Calculated properties

r2SCAN meta-GGA run on YSc4O (Cmcm), (100) surface, ending in YSc4O over YSc4O finished: E_surf = 1.05 J m⁻²
r2SCAN with HSE06 band edges run on B20 RuGe, B-on-Ge substitution, in the growth that favours it most finished: defect formation energy at the valence band maximum (q = 0) = 1.73 eV, defect formation energy at the valence band maximum (q = -1) = 1.74 eV
r2SCAN+rVV10 with HSE06 band edges run on BiIn3Te6 (P21/m) finished: p-type pinning energy E_pin(p) − E_VBM = -0.65 eV
HSE06 hybrid DFT run on W0.738Mo0.262S2 (P63/mmc), random alloy finished: calculated electronic band gap = 1.54 eV